Calculations on ordered Sr0.5Ca0.5Ga [Amm2] with DFT (PBEsol) yield a bulk modulus of 34 GPa.

With PET-OMat-S (machine-learned potential), we obtain for a neutral Sb vacancy (site 2 of 2) in In3NPSb [Cm] (36-atom cell, from the pure elements) a formation energy of 0.4 eV.